First-principles data

RPBE gives RbAgCuBr4 (P42/mmc) (+1% biaxial strain in the (100) plane) a density of states within about 0.4 eV of the Fermi energy of 0.309 states/eV per atom, an elastic strain energy of 0.470 meV per atom and a half-trace of the in-plane stress tensor (compression negative) of 0.205 GPa.